First-principles data

* chalcopyrite zinc germanium diphosphide in I-42d, no. 122, As replacing Zn, 1 out of 8: PBEsol theoretical energy gap between occupied and unoccupied states 0.000 eV
* VMo4Si3, (101) film, about 11 Å thick (on the ordered crystal's own axes), with W for the outermost Mo: vdW-DF-cx DOS within ~0.2 eV of EF 0.835 states/eV per atom
* La2FeAlO6 in I4/m, no. 87, (100) surface, thickness t = 10.8 Å: HISS (remark: not the ground state; doubtful: the result may have an error that comes from the set-up or the analysis) highest spin moment of any atom 4.197 μB
* AgAuSn in F-43m, no. 216, neutral vacancy on the Sn sublattice, 24-atom host supercell: MS-B86bl DOS within ~0.4 eV of EF 0.410 states/eV per atom
* Fe13Ge3 in Pm-3m, no. 221, W replacing Fe (site 2 of 4), 1 out of 26: BEEF-vdW (remark: doubtful: it includes the strain energy of another functional's geometry) ΔE_sub 0.3 eV
* Te4As3PS2 in Cm: r2SCAN+D3(BJ) bulk modulus B0 14 GPa
* Sr4MoVO8 in Cmmm, no. 65, neutral vacancy on the Sr sublattice (site 2 of 2), 28-atom host supercell: r²SCAN avg. 1NN radial relaxation around the defect (+ outward, − inward) 0.098 Å, greatest distance moved by any host atom 0.212 Å
* Ti3WGe4Si4 in P2, no. 3, Nb replacing Ti (next to 6 Ge, 4 Si, 2 Ti and 2 W), 1 out of 6: r2SCAN+SOC (remark: doubtful: it includes the strain energy of another functional's geometry) ΔE_sub 0.4 eV
* neptunium dodecaboride in Fm-3m, no. 225, (001) surface, thickness t = 3.7 Å: PBEsol+SOC E_vac − EF 5.8 eV
* beryllium diphosphide in C2/c, no. 15, Li replacing P (site 4 of 5), 1 out of 32: r2SCAN+D4+SOC ΔE_sub 2.0 eV
* NaScS2 in R-3m, no. 166, (11-20) surface, thickness t = 5.6 Å: LDA ionization potential 5.0 eV
* LaGa3Al4O12 in Cm, no. 8: PBEsol orientationally averaged electronic relative permittivity εr,∞ 3.712, long-wavelength refractive index n∞ averaged over polarisation directions 1.927
* YNi5B2 in Immm, no. 71, Hf replacing Y, 1 out of 4: PBEsol ΔE_sub 0.0 eV
* CsRb3Gd4Se8 in R-3m: HISS directionally averaged hole effective mass (harmonic mean) 0.434 m₀, highest Gamma-point phonon wavenumber of the calculated cell 175.6 1/cm, highest spin moment of any atom 7.035 μB, enthalpy of mixing ΔH_mix from the R-3m end members RbGdSe2 and CsGdSe2 4.112 meV/atom
* La2PtPd2 in Immm, no. 71: HSE12s+SOC DOS within ~0.2 eV of EF 0.466 states/eV per atom
* LuCuCoP2 in I-4m2, no. 119, (100) surface, thickness t = 5.6 Å: MACE-MPA-0 (machine-learned potential) surface energy σ 1.3 J m⁻²